compound & case & theory & remark & on-site spring constant k_min of gadolinium in the most compliant direction [eV/Å²] & on-site force constant of Gd along the intermediate principal axis [eV/Å²] & on-site force constant of Gd along the stiffest direction [eV/Å²] \\
\hline
4H-carborundum & Gd at the C position (GdC), polytype 4H, site C(k), defect charge +2, unpaired electrons: 1, Gd off-site after relaxation & PBEsol & from a small supercell, whose images affect the defect strongly; rough, as its distortion may be an artifact of one k-point & 8.5 & 19.6 & 37.8 \\